DFT results

[r2SCAN+rVV10] RbPbAu3Si2Te6 in P312: incompressibility = 22 GPa
[r2SCAN+rVV10] Al₄InSb₅ in No. 82: incompressibility = 55 GPa
[DFT (r2SCAN)] ReZr₈ in No. 12: incompressibility = 97 GPa
[DFT (r2SCAN)] Y₃C₂ in No. 164: incompressibility = 57 GPa